{"compound": "WSSe/WSSe bilayer in AbA AbA stacking whose lower layer has its Se side up and upper layer its Se side down, sequence S-W-Se then Se-W-S from the bottom", "system": "out-of-plane pressure of 1 GPa, stacking labeled bottom to top, anions in uppercase", "method": "r²SCAN+rVV10", "remark": "not checked against measurements", "relative enthalpy ΔH with respect to AbA BcB stacking [meV per unit cell]": 92.73, "spacing of the atomic planes bounding the van der Waals gap [Å]": 3.731}
{"compound": "a bilayer of MoSSe (S-Mo-Se from the bottom) on MoSSe (Se-Mo-S from the bottom) in AbA AbA stacking", "system": "under a vertical pressure of 8 GPa, sites lettered from the bottom, anions in capitals", "method": "HSE06-D3(BJ) on r²SCAN+rVV10 geometries", "remark": "not checked against measurements; sensitive to the layer spacing, which this method didn't relax", "relative enthalpy ΔH with respect to AbA BcB stacking [meV per unit cell]": 410.78}